DFT results

compound	space group	case	functional	remark	formation energy from the elements [eV/atom]	experiment
B4 Co1 Fe3 Ni4	#38	-	PBEsol	-	-0.32	-
Cr2 Ge1 Si1 Te6	#146	-	r²SCAN+rVV10	doubtful: it includes the strain energy of another functional's geometry	-0.30	-
α-GeTe	#160	-	LDA+SOC	doubtful: it includes the strain energy of another functional's geometry	-0.09	formation enthalpy -7.8 kcal/mol (298 K)
In2 O8 Ta1 V1	#38	-	r2SCAN	doubtful: it includes the strain energy of another functional's geometry	-2.37	-
Cd1 Se1 Te1 Zn1	#156	-	PBEsol	-	-0.42	-
Co1 Pt1 Si2	#26	-	MACE-MPA-0 (machine-learned potential)	-	-0.63	-
GaB3Sb2P2	Cmm2	-	MS2	-	0.16	-
As1 Bi3 Ca2 Mg4	#156	-	r2SCAN	-	-0.79	-
Al3 As5 Ga1 In1	#6	-	SCAN	doubtful: it includes the strain energy of another functional's geometry	-0.49	-
Ge1 Si1 W1	#107	-	PBE	-	-0.10	-
Cs1 K1 Te3	#36	-	PBE+D3	doubtful: it includes the strain energy of another functional's geometry	-0.75	-
FeAg3	Pm-3m	-	LDA	not the ground state; doubtful: it includes the strain energy of another functional's geometry	0.44	-
Li1 S1 Sb1 Se1	#6	-	PW91	-	-0.65	-
Ge1 S2 Sn1	#26	nanosheet, 1L	LDA	doubtful: it includes the strain energy of another functional's geometry	-0.32	-
Hf1 O2	#137	-	PBE	doubtful: it includes the strain energy of another functional's geometry	-3.40	Hf1 O2 (phase not stated): formation enthalpy -271 kcal/mol (298 K)
S1 Se2 Ta2 Te1	#156	-	r2SCAN	doubtful: it includes the strain energy of another functional's geometry	-0.81	-